First-principles data

formula; case; functional; Si-Si internuclear distance across the new bond in the optimized product structure [angstrom]; product-state bond length of the newly formed H–Si bond [angstrom]
adsorbate-free Si(001)-(2×1); reaction Si3H8(g) → Si3H7* + H* (dissociative adsorption) at facing atoms of two dimer rows (bare Si and bare Si), surface cell area 2.36 nm²; r2SCAN+rVV10; 2.34; 1.50